First-principles data

Compound	Symmetry	Functional	Distance from selenium to the closest atom in its first coordination shell [angstrom]	Distance from Se to its farthest first-shell neighbor [angstrom]
ordered WSe1.25Te0.75	Cm, #8	PBE+D3(BJ)	2.528	2.553
Mo2Re2S5Se3	Cm	PBE+D3(BJ)	2.505	2.541
Sb4Se3Te3	C2/m	PBEsol	2.762	3.087
Sn3S2Se	C2/m, #12	rev-vdW-DF2	2.743	3.021
Se3Cl2	P21/c, #14	r2SCAN+D3(BJ)	2.222	2.516
ordered P2Se0.5S2.5	Cm, #8	PBE+D3(BJ)	2.426	2.471
ordered InTe0.5Se0.25S0.25	Cm, #8	PBE	2.661	2.661
ordered MoS0.75SeTe0.25	Pm, #6	PBE+D3(BJ)	2.525	2.536
TlGaSeTe	C2, #5	PBE	2.480	2.904
ordered Hf0.5Zr0.5Se2	C2/m, #12	PBE+D3(BJ)	2.665	2.686
FeCr2Se4	C2/m, #12	LDA	2.324	2.529
Mg4SSe3	Pm	PBEsol	2.551	2.583
Bi2Sb2Se3STe2	Pm	PBE+D3(BJ)	2.816	2.885
As2Se3	C2/m	PBE+D3(BJ)	2.459	2.988
Se2S	C2	PBE+D3(BJ)	2.269	2.434
ZrMoSe2Te2	Cm	PBE+D3(BJ)	2.526	2.634